InAl3P2As2 (Pmm2, no. 25), -1.5% biaxial strain in the (010) plane
functional: DFT-PBEsol
mh* (harmonic average over directions): 0.259 mₑ
E_strained − E_unstrained: 4.796 meV per atom
average in-plane normal stress (+ tensile, − compressive): -2.238 GPa

TiSi2O6 (C2)
functional: DFT (r2SCAN)
mh* (harmonic average over directions): 2.767 mₑ

CdIn2GeO6 (R3, no. 146)
functional: DFT-PBEsol
remark: doubtful
mh* (harmonic average over directions): 2.000 mₑ

NaICl2 (R-3m, no. 166)
functional: PBEsol+D3(BJ)
mh* (harmonic average over directions): 1.226 mₑ

NaLaHfZrO6 (F-43m, no. 216)
functional: DFT-PBE
remark: doubtful
mh* (harmonic average over directions): 1.512 mₑ

InGa3Se3S (P3m1, no. 156)
functional: DFT (LDA)
mh* (harmonic average over directions): 0.174 mₑ

Zn4SSe2Te (Aem2, no. 39)
functional: DFT-PBE
mh* (harmonic average over directions): 0.254 mₑ
energy relative to the I-4 ordering: 1.124 meV per atom

In7P6As (R3m, no. 160), -0.8% biaxial strain in the (0001) plane
functional: DFT-PBEsol
remark: doubtful: the gap is so narrow that the bands may be inverted
mh* (harmonic average over directions): 0.106 mₑ

Ag2CaO2 (C2/c, no. 15)
functional: revPBE
remark: doubtful
mh* (harmonic average over directions): 1.773 mₑ

GaBP2 (I212121)
functional: PBE+D3(BJ)
mh* (harmonic average over directions): 0.330 mₑ

Ga3AlP4 (Cm, no. 8)
functional: DFT-PBEsol
mh* (harmonic average over directions): 0.237 mₑ

sodium chromite (C2/m, no. 12), +1.5% biaxial strain in the (001) plane
functional: DFT-PBEsol
mh* (harmonic average over directions): 2.366 mₑ
largest single-site spin moment (m_max): 2.708 μ_B
E_strained − E_unstrained: 3.851 meV per atom
average in-plane normal stress (+ tensile, − compressive): 4.350 GPa